Computed values

ωB97X-D3(BJ) predicts that gaseous Si(OMe)3(OCH2CF3) (name: trimethoxy(2,2,2-trifluoroethoxy)silane) has a shortest central atom–ligand distance d(Si–O) of 1.627 Å, a longest center-to-ligand Si–O distance of 1.641 Å, a smallest O–Si–O bond angle of 106 deg and a max. bond angle O-Si-O of 115 deg.